Calculated properties

Calculations on trigonal WSn3Se8 (P-3m1, trigonal) with HISS yield a calculated energy band gap of 0.00 eV. With HSE06, we obtain for orthorhombic TiZrRb4Sb4 (I222, orthorhombic) a cell volume per atom of 42.6 A^3/atom.